We ran transition-state theory on r2SCAN+rVV10 on the reaction O-[C4H12NSi]* + Mo(NtBu)2(NMe2)2 → O-Mo(NtBu)2(NMe2)* + [C4H12NSi]NMe2 (Mo(NtBu)2(NMe2)2 = bis(tert-butylimido)bis(dimethylamido)molybdenum) at a full inhibitor layer of bis(dimethylamino)dimethylsilane (bound by SiMe2(NMe2)2 + H* → SiC4H12N* + C2H7N; 2.1 per nm²), less one molecule per cell, on amorphous SiO2 with 4.1 OH per nm² (1.45 nm² cell, gas at 10 Pa) (remark: not checked against measurements; one patch of a glass that a learned potential made; the reference layer relaxed to a lower form; the slab has a lower form; with estimated vibrations) and found that its log10 of the frequency factor for reaction of the adsorbed molecule in s⁻¹ at 250 °C is 7.8 and its lg(k/s⁻¹) for the reaction starting from the adsorbed state, 250 °C is -7.7.